formula	symmetry	theory	result
Cr4GeS8	No. 216	r2SCAN meta-GGA	elastic stiffness constant C11 106 GPa; elastic stiffness constant C12 42.1 GPa; elastic stiffness constant C44 46.4 GPa
intermetallic La5Ni2Zn	No. 140	r2SCAN meta-GGA	Js 0.055 T; degree of spin polarisation at the Fermi energy -27 %
Ca2MgZn7	P-4m2	r2SCAN meta-GGA	D(EF) 0.45 per eV per atom
C13H18BrNO2	P-1	r2SCAN+rVV10	m*_DOS (electrons) 5.5 m_0; 300 K effective density of conduction-band states NC 3.3e+20 cm^-3; gap to the next-higher conduction band 0.06 eV; effective mass of holes 14 m_0; density-of-states mass md* for holes 9.6 m_0; effective DOS Nv (T = 300 K) 7.5e+20 cm^-3
sodium lanthanum yttrium telluride (Na2LaYTe4)	No. 10	r2SCAN+rVV10	mean atoms-in-molecules (AIM) basin volume for Na 10.2 Å3; mean atoms-in-molecules (AIM) basin volume for La 23.2 Å3; mean atoms-in-molecules (AIM) basin volume for Y 16.7 Å3; mean atoms-in-molecules (AIM) basin volume for Te 50.2 Å3
intermetallic VCo2Pt8	No. 12	r2SCAN meta-GGA	computed bandgap energy 0.00 eV
C8H10BLiO10	No. 2	r2SCAN+rVV10 shifted to the HSE06 gap	optical absorption edge at 1 μm⁻¹ (direct transitions only) 4.73 eV; computed absorption onset energy minus bandgap 0.16 eV; optical absorption edge at 10 μm⁻¹ (direct transitions only) 6.26 eV; absorption coefficient at 589 nm from direct transitions 0.00 per μm; limiting efficiency of a 0.5-micrometre-thick solar cell based on the direct absorption spectrum 0.0 %
LiPb2SbTe4	No. 10	r2SCAN+rVV10	V/N 30.9 Å3/atom